Computed values

Q: What does MACE-MPA-0 (machine-learned potential) give for MoN [P63mc]?
A: The cell volume per atom is 12.0 Å³/atom.

Task: estimate the MACE-MPA-0 (machine-learned potential) result for Zn2SnSe2Te [P3m1] (at 1.5 GPa).
Answer: cell volume per atom 26.3 Å³/atom

Task: estimate the r2SCAN+rVV10 result for VPtS2Se2 [P-3m1].
Answer: cell volume per atom 19.5 Å³/atom

Task: estimate the PET-MAD-S 1.6 (machine-learned potential) result for Ge3 Si1 [P-3m1].
Answer: cell volume per atom 22.1 Å³/atom